Calculated properties

According to rev-vdW-DF2, orthorhombic MgHfCuZn intermetallic in #44 (remark: doubtful: the cell isn't fully relaxed) has an atomic volume of 17 Å³/atom.